First-principles data

Formula, Symmetry, Case, Theory, Remark, Result
tetragonal In3Sc5N8, P4mm, -, HSE, -, formation enthalpy -1.18 eV per atom
monoclinic BiLaK2Se4, P2/m, -, HSE, -, formation enthalpy -1.44 eV per atom
monoclinic Au2K3CsSb2, Pm, "neutral Au-on-Cs antisite, vs. pure elements, 32 atoms/cell", optB88-vdW, doubtful: it includes the strain energy of another functional's geometry, ΔEf 1.25 eV
stannite HgCu2SiTe4, I-42m, "Hg-site Hf, 1/5 substitution", GGA-PBEsol, doubtful, total magnetic moment per cell 0.500 μB; highest spin moment of any atom 0.216 μB
(10-11) hexagonal Ta2N surface, P-31m, 13.4-Å-thick slab, HSE, -, density of states within about 0.2 eV of the Fermi energy 0.359 states/eV per atom
Sc3Se, Cmcm, "(001) surface, 12.7 Å film", HSE, -, density of states within about 0.2 eV of the Fermi energy 0.816 states/eV per atom
trigonal Mo2NbTaC2, P3m1, "Ta-site W, 1/4 substitution", MACE-MPA-0 (machine-learned potential), -, substitution energy E_sub 0.95 eV
hexagonal Sc2TeSe, P6_3/mmc, "Te-site S, 1/8 substitution", r²SCAN, -, density of states within about 0.4 eV of the Fermi energy 0.484 states/eV per atom
Cu6ZnCdSn4O12, I4mm, -, BEEF-vdW, -, density of states within about 0.4 eV of the Fermi energy 0.390 states/eV per atom
Sn2S3Te, P3m1, "Br substituting for S (site 3 of 6), 1 in 18", r2SCAN+D3(BJ), -, lattice parameter along the a axis 3.777 angstrom; lattice constant c 24.92 angstrom; average of the 3 shortest interatomic distances from the doping site 2.905 angstrom; relative change in volume per atom 1.987 %
rhombohedral SnIn2MgO6, R3, "neutral Mg-on-In antisite (site 2 of 2), vs. pure elements, 40 atoms/cell", LAK, doubtful: it includes the strain energy of another functional's geometry, ΔEf 0.35 eV
monoclinic AlAg, C2/m, "neutral Al-on-Ag antisite (next to 8 Ag and 4 Al), 24-atom simulation cell", r²SCAN, -, mean outward relaxation of the nearest neighbours around the defect -0.019 angstrom; maximum atomic displacement in the host lattice 0.087 angstrom
tetragonal TiZrBa2O6, P4mm, "Ti-site Fe, 1/4 substitution", r²SCAN, -, total magnetic moment per cell 4 μB; highest spin moment of any atom 3.218 μB
(100) monoclinic MnBiSe3 surface, P2_1/m, 12.0-Å-thick slab, GGA-PBEsol, -, mean NN distance 2.595 angstrom; film thickness (nucleus to nucleus) 10.99 angstrom; shortest interatomic distance 2.452 angstrom
(11-20) trigonal Ga2NbZr3C2 surface, P3m1, 6.5-Å-thick slab, HSE, doubtful: it includes the strain energy of another functional's geometry, surface energy γ 2.19 J/m2
GdAl2Si2, P-3m1, -, SCAN+rVV10, -, density of states within about 0.4 eV of the Fermi energy 0.293 states/eV per atom; near-EF spin polarization 8.01 %; highest spin moment of any atom 6.965 μB